DFT results

Q: What does GGA-PBEsol give for PdPtSn4 [P4/mmm]?
A: The density of states within about 0.4 eV of the Fermi level is 0.421 states/eV per atom and the energy of mixing from PtSn2 and PdSn2 in the Fm-3m structure is 3.864 meV/atom.

Q: What does HSE give for the point defect Li_Mo in A15 Mo3Al [Pm-3n] (substitution level 1/24)?
A: The density of states within about 0.4 eV of the Fermi level is 0.387 states/eV per atom.

Task: estimate the r2SCAN+SOC result for PtCu2 [I4_1/amd].
Answer: density of states within about 0.4 eV of the Fermi level 0.505 states/eV per atom

Task: estimate the r²SCAN result for YPt2Al3 [P6/mmm].
Answer: density of states within about 0.4 eV of the Fermi level 0.365 states/eV per atom

Q: What does r²SCAN give for Ba2WInO6 [Fm-3m]?
A: The density of states within about 0.4 eV of the Fermi level is 0.593 states/eV per atom.

Task: estimate the HSE result for the point defect Ag_Pt in CaPtP [P-6m2] (25% Ag doping).
Answer: density of states within about 0.4 eV of the Fermi level 0.233 states/eV per atom

Q: What does HSE give for the point defect Y_Ca^× in CaYAgIn [F-43m] (cell size N_atoms = 32)?
A: The density of states within about 0.4 eV of the Fermi level is 0.408 states/eV per atom.

Q: What does HISS give for the point defect B_C in MgLa2CoC [P4/mmm] (substitution level 1/6)?
A: The density of states within about 0.4 eV of the Fermi level is 0.485 states/eV per atom.